Computed values

Q: What does r2SCAN+rVV10 give for a Hf atom (in C5H5Hf; bonded to 5 C, and to 3 O of the surface) of the adsorbed product of the step O-H* + (O)2Hf(C5H5)(NMe2)* → (O)3Hf(C5H5)* + HNMe2 (earlier: HfCp(NMe2)3 binds at O-H and loses NMe2 as HNMe2, then the grafted group loses NMe2 as HNMe2 to another O-H) on amorphous SiO₂ with a surface OH density of 4.1 nm⁻² (θ = 0.69 nm⁻²) (remark: one small patch, and a learned potential made the glass; the surface is metastable, as it has a lower form; the product may have lower forms)?
A: The minimum Hf–C bond length is 2.48 Å, the longest Hf–C bond length is 2.51 Å, the smallest r(Hf–O) to a substrate atom is 1.98 Å, the maximum Hf–O bond distance to the substrate is 2.01 Å and the vertical distance above the highest heavy atom of the adsorbate-free surface is 0.1 Å.